First-principles data

Formula	Case	Theory	Remark	Oxygen-17 quadrupolar coupling C_Q [MHz]
low-density a-InGaZnO₄ (ρ = 5.53 g/cm³)	O atom (bonded to 1 In and 3 Zn at 1.92 to 2.06 Å), defect-free, melt-quenched sample 6	LAK on r²SCAN geometries	such values missed their lab check; a learned potential made the glass; the sign means little, as η is near 1	-1.85